Simulation summary

1. BaB2H6 (R3m): r2SCAN+rVV10 me* in the ab plane 0.65 mₑ, effective electron mass in the c direction 12 mₑ
2. KCuFeSe2 (I-4m2): r²SCAN heat of formation -0.69 eV/atom
3. La4CuZnRh2O12 (P-1): r2SCAN+U electric field gradient Vzz at Cu -18.9 ×10²¹ V/m², ηQ(Cu) 0.55, abs(CQ) for Cu 101 MHz, frequency of the uppermost Cu NQR line 52.8 MHz, electric field gradient Vzz at Zn -2.69 ×10²¹ V/m², ηQ(Zn) 0.94
4. Ba3Mg2Sb4 (C2/m): r2SCAN+rVV10 optical absorption per unit volume of a small spherical particle in water between 400 and 700 nm 6.6 μm²/μm³, optical absorption per unit volume of a small spherical particle in water between 700 and 1350 nm 0.99 μm²/μm³